Calculated properties

Sr2Au2CoO2S2 (I4/mmm) was studied in vdW-DF, where its calculated band gap equals 0.00 eV.
Within HSE06, Zr2CuAs4 (P-4m2) (-1.5% biaxial strain in the (001) plane) is found to have a calculated band gap of 0.00 eV.
Within PET-OMat-S (machine-learned potential), AuIn (P63/mmc) is found to have a formation energy of -0.24 eV/atom. In experiments on AuIn (phase not stated), the formation enthalpy is -10.8 kcal/mol, or -0.234 eV/atom (298.15 K).
Within PBEsol, MgCd4S5 (I-4m2) is found to have a mean electron effective mass of 0.15 m_e.
ordered LiTlS0.5Te1.5 (C2) (-0.5% biaxial strain in the (001) plane) was studied in HSE06, where its lowest optical phonon at the zone centre (negative if imaginary) equals 42.11 cm⁻¹.
Within r2SCAN, CaLaIrZn (Amm2) is found to have a lattice constant a of 4.136 Å, a lattice constant b of 4.170 Å, a lattice constant c of 11.40 Å, a density of 7.374 g/cm³ and a mean distance to the nearest neighbour of 2.824 Å.
ordered Rb0.8K0.2H (R-3m) (-2% biaxial strain in the (0001) plane) was studied in HSE06, where its calculated band gap equals 3.90 eV.
Within PBEsol, Si4GeSn3 (R3m) (+2% biaxial strain in the (0001) plane, other dimensions held) is found to have a lowest optical phonon at the zone centre (negative if imaginary) of 35.84 cm⁻¹.
Within PBEsol, Ag5Au (Pmmm) is found to have a lowest optical phonon at the zone centre (negative if imaginary) of 47.20 cm⁻¹.
Within r2SCAN, ordered Ge0.75Sn0.25Se0.25Te0.75 (P4/mmm) is found to have a volume of 27.2 Å³/atom.
Within PBEsol, In2ScAsS3 (Cm) (remark: doubtful) is found to have a mean electronic relative permittivity of 6.890 and a long-wavelength refractive index (mean over directions) of 2.625.
Within PBEsol, ordered Mg2Ta0.5Nb0.5N3 (Cm) (+1.6% biaxial strain in the (100) plane) (remark: without LO-TO splitting) is found to have a highest zone-center phonon frequency of 832 cm-1.
InAl7N5AsP2 (Pm) was studied in r2SCAN, where its lattice constant a equals 6.002 Å, its lattice constant b equals 3.453 Å, its lattice constant c equals 11.20 Å, its density equals 3.653 g/cm³, its mean distance to the nearest neighbour equals 2.016 Å and its β of the conventional cell equals 90.32 °.
ordered Cs0.75K0.25I (Cmmm) was studied in r2SCAN, where its volume equals 55.5 Å³/atom.
YAgF4 (P4/mmm) was studied in TASK, where its calculated band gap equals 4.60 eV.
Within MACE-MPA-0 (machine-learned potential), CaS2 (C2/c) is found to have a shear modulus (Hill average) of 21.58 GPa, a Young's modulus (Hill average) of 56.18 GPa, a Poisson's ratio (Hill average) of 0.302, a longitudinal speed of sound in a polycrystal of 5.468 km/s, a transverse speed of sound in a polycrystal of 2.913 km/s and an elastic Debye temperature of 342.3 K.